DFT results

With SevenNet-l3i5 (machine-learned potential), we obtain for SnSi5Ge6 (C2) (+1% uniaxial strain along [010]) an E_strain of 0.530 meV atom⁻¹ and a uniaxial stress (+ tensile, − compressive) of 0.742 GPa.
With GGA-PBEsol, we obtain for monoclinic In₂GaAlN₄ (Cm) (+2.4% biaxial strain in the (001) plane) an electron band mass of 0.10 m0.
Calculations on orthorhombic HfPtSi (Pnma) with PET-OMat-S+D3(BJ) (machine-learned potential) (remark: without LO-TO splitting) yield a highest optical phonon frequency at Γ of 401 cm^-1.
With GGA-PBEsol, we obtain for In2CH2 (I-4m2) an electron band mass of 0.25 m0.